First-principles data

With HSE06, we obtain for rhombohedral Sr3La4O9 (R3, rhombohedral) a volume per atom of 18.5 Å3/atom. With r2SCANh, we obtain for triclinic Ca7Pd8SnTe8O48 (P-1, triclinic) a theoretical energy band gap of 1.69 eV.